Computed values

We ran GGA-PBEsol on NaMoF6 (001) in Fm-3m, cubic (12.5 Å thick film) and found that its WF is 5.47 eV. When a (10-10) slab of Mg2Eu (roughly 11 angstroms thick) is calculated with r2SCAN meta-GGA, the WF is 2.95 eV. When TaPt (101) in P4/mmm, tetragonal (18.4 Å thick film) is calculated with HSE06 hybrid DFT, the WF is 4.91 eV. When the (11-20) surface of BaLaPd2Sb2 in P-3m1 (6.8 Å film) is calculated with WC, the WF is 3.49 eV. When ZrPd3 (100) in I4/mmm, tetragonal (5.9 Å thick film) is calculated with GGA-PBEsol, the WF is 4.35 eV. When TaVGe (010) in Pnma, orthorhombic (5.1 Å thick film) is calculated with r2SCAN meta-GGA, the WF is 3.87 eV. When CdSb2 (0001) in P-3m1, trigonal (21.9 Å thick film) is calculated with HSE06 hybrid DFT, the WF is 5.08 eV. When the (001) surface of PtSbTe in P213 (13.1 Å film) is calculated with GGA-PBEsol, the WF is 4.56 eV. We ran r2SCAN+SOC on W6Ag (10-10) in R-3, rhombohedral (10.3 Å thick film) and found that its WF is 4.74 eV. We ran GGA-PBEsol on BaCuSn (100) in P4/nmm, tetragonal (9.4 Å thick film) and found that its WF is 2.88 eV. When ScTiCo2 (110) in Fm-3m, cubic (8.5 Å thick film) is calculated with DFT-LDA, the WF is 3.60 eV. When BaIn2Ga (010) in Amm2, orthorhombic (7.6 Å thick film) is calculated with HSEsol, the WF is 3.57 eV. We ran DFT-LDA on a (110) film of SrSc4Zn5 (about 7 Å thick (on the ordered crystal's own axes), with Na for the outermost Sr) and found that its WF is 3.17 eV. We ran GGA-PBEsol on PdRhSe3 (10-10) in R-3, rhombohedral (7.3 Å thick film) and found that its WF is 5.07 eV. We ran r2SCAN+SOC on MgTaPt2 (110) in P4/mmm, tetragonal (10.1 Å thick film) and found that its WF is 4.52 eV. We ran r2SCAN meta-GGA on the (101) surface of Nb5VW4 in P4/mmm (12.5 Å film) and found that its WF is 3.80 eV.